DFT results

compound & space group & theory & result \\
\hline
CaInGeH & P3m1 & HSE06 & D$_{calc}$ 4.639 g/cm3; average distance from each atom to its closest neighbor 2.249 angstrom; a 4.344 angstrom; lattice constant c 5.007 angstrom; average Ca-site bond length (3 nearest neighbors) 2.547 angstrom \\
Rb2CuBi & Cmcm & r2SCAN & D$_{calc}$ 4.829 g/cm3; average distance from each atom to its closest neighbor 3.091 angstrom; a 11.28 angstrom; cell parameter along the b axis 7.939 angstrom; lattice constant c 6.812 angstrom; average Cu-site bond length (2 nearest neighbors) 2.573 angstrom \\
Ag2SI4 & I4/m & r2SCAN & D$_{calc}$ 5.149 g/cm3; average distance from each atom to its closest neighbor 2.774 angstrom; a 7.858 angstrom; lattice constant c 7.892 angstrom; average S-site bond length (4 nearest neighbors) 2.736 angstrom \\
CdHg2Zn2S5 & I-4m2 & HSE06 & D$_{calc}$ 5.731 g/cm3; average distance from each atom to its closest neighbor 2.457 angstrom; a 4.020 angstrom; lattice constant c 28.85 angstrom; average S-site bond length (4 nearest neighbors) 2.477 angstrom \\
Mo3PtGeSi3 & P4mm & r2SCAN & D$_{calc}$ 9.361 g/cm3; average distance from each atom to its closest neighbor 2.612 angstrom; a 3.098 angstrom; lattice constant c 11.83 angstrom; average Mo-site bond length (14 nearest neighbors) 2.812 angstrom \\
Sc$_{3}$Ti$_{3}$W$_{2}$Zn$_{4}$ & I4/mmm & r2SCAN & D$_{calc}$ 7.323 g/cm3; average distance from each atom to its closest neighbor 2.767 angstrom; a 4.577 angstrom; lattice constant c 19.65 angstrom; mean Ti–neighbor distance (8 nearest neighbors) 2.816 angstrom; mean Sc–neighbor distance (8 nearest neighbors) 2.814 angstrom \\
VMo$_{3}$S$_{2}$Se$_{6}$ & P3m1 & r2SCAN+D3(BJ) & D$_{calc}$ 6.150 g/cm3; average distance from each atom to its closest neighbor 2.474 angstrom; a 3.271 angstrom; lattice constant c 25.55 angstrom; average V-site bond length (6 nearest neighbors) 2.472 angstrom \\
LiS & P-6m2 & HSE06 & D$_{calc}$ 1.923 g/cm3; average distance from each atom to its closest neighbor 2.362 angstrom; a 3.945 angstrom; lattice constant c 4.997 angstrom; average Li-site bond length (6 nearest neighbors) 2.603 angstrom \\
CrP2 & P63/mmc & r2SCAN & D$_{calc}$ 4.373 g/cm3; average distance from each atom to its closest neighbor 2.205 angstrom; a 3.212 angstrom; lattice constant c 9.683 angstrom; mean distance between the P site and its first-shell neighbors 2.165 angstrom \\
AlScN2 & C2/m & r2SCAN & D$_{calc}$ 4.173 g/cm3; average distance from each atom to its closest neighbor 2.106 angstrom; a 15.76 angstrom; cell parameter along the b axis 3.033 angstrom; lattice constant c 5.287 angstrom; cell angle beta (conventional cell) 109.2 deg \\
TiNb$_{2}$Mn & Immm & r2SCAN & D$_{calc}$ 7.621 g/cm3; average distance from each atom to its closest neighbor 2.651 angstrom; a 3.148 angstrom; cell parameter along the b axis 4.411 angstrom; lattice constant c 9.059 angstrom; average Ti-site bond length (14 nearest neighbors) 2.921 angstrom \\
InB$_{3}$As$_{2}$Sb$_{2}$ & R3m & r2SCAN & D$_{calc}$ 5.808 g/cm3; average distance from each atom to its closest neighbor 2.203 angstrom; a 3.761 angstrom; lattice constant c 37.86 angstrom; average B-site bond length (4 nearest neighbors) 2.248 angstrom \\